DFT results

With PBEsol on r2SCAN geometries, we obtain for dissolved Bi in MoP (P-6m2) (rich limits set by the pure elements or spontaneous vacancies, ignoring other compounds) (remark: the same calculation in r2SCAN missed its lab check; this route is in doubt) an equilibrium activation energy Q for diffusion via Mo vacancies in the Mo-rich limit, measured from its lowest-energy site of 8.92 eV and an activation energy for Mo-vacancy-mediated diffusion at equilibrium under P-rich conditions, referenced to the most stable site of 4.54 eV.